{"compound": "OZn", "system": "V_{O}-V_{Zn}, charge +2, spin 1, about Cs symmetry, nucleus: Zn with 4 O at 1.94 to 2.01 Å, 2.01 Å from the atom with the most spin, mean of 2 alike, the lower in isotropic coupling's size of 2 such", "method": "DD-PBE0 on HSE06 geometries", "remark": "the isotropic part lacks core polarization", "⁶⁷Zn isotropic hyperfine interaction A_iso [MHz]": -9.42, "⁶⁷Zn anisotropic hyperfine constant b (A∥ = a + 2b) [MHz]": -0.97}